Computed values

MgTe2(0 1 0) surface in No. 58, 14.1 Å thick layer; PBEsol; γ_surf: 0.36 J/m²
Po in Pm-3m, (001) surface, 9.9 Å film; HSE12s (remark: doubtful: it includes the strain energy of another functional's geometry); γ_surf: 0.15 J/m²
CaMg4Au2(0 0 1) surface in No. 136, 6.7 Å thick layer; PET-MAD-S 1.6 (machine-learned potential); γ_surf: 0.96 J/m²
BaCrS3(10-10) surface in No. 194, 5.7 Å thick layer; SevenNet-l3i5 (machine-learned potential); γ_surf: 0.20 J/m²
Sc5CN4(0 0 1) surface in No. 87, 6.7 Å thick layer; PET-OMAD-S (machine-learned potential); γ_surf: 1.38 J/m²
Co3Pt3Ni2(1 0 0) surface in No. 71, 9.1 Å thick layer; HSE06 (remark: doubtful: it includes the strain energy of another functional's geometry); γ_surf: 1.86 J/m²
CoPt2(0 0 1) surface in No. 141, 11.4 Å thick layer; HSE06 (remark: doubtful: it includes the strain energy of another functional's geometry); γ_surf: 2.17 J/m²
TiCu2 in Cmcm, (010) surface, 4.5 Å film; PBEsol; γ_surf: 1.82 J/m²
VCo3Ni4 in I4/mmm, (100) surface, 8.6 Å film; r2SCAN (remark: doubtful); γ_surf: 2.56 J/m²
Mg2Cu in Fddd, (010) surface, 8.9 Å film; PET-OMat-S (machine-learned potential); γ_surf: 0.96 J/m²
NbRhAu in I4mm, (100) surface, 8.4 Å film; PET-MAD-S 1.6 (machine-learned potential); γ_surf: 2.42 J/m²
InGaWO6(1 0 0) surface in No. 113, 9.4 Å thick layer; PET-OMat-S (machine-learned potential); γ_surf: 0.94 J/m²
BeCd3S4(1 0 0) surface in No. 121, 8.4 Å thick layer; HSEsol (remark: doubtful: it includes the strain energy of another functional's geometry); γ_surf: 1.19 J/m²
FeCoPt(11-20) surface in No. 187, 8.2 Å thick layer; SevenNet-l3i5 (machine-learned potential); γ_surf: 2.44 J/m²
YbPb(1 1 0) surface in No. 123, 5.0 Å thick layer; HSE06 (remark: doubtful: it includes the strain energy of another functional's geometry); γ_surf: 0.49 J/m²
AgIn5Sb(1 0 0) surface in No. 107, 4.9 Å thick layer; r2SCAN (remark: doubtful: the cell's symmetry or starting geometry may have kept it from a lower structure); γ_surf: 0.42 J/m²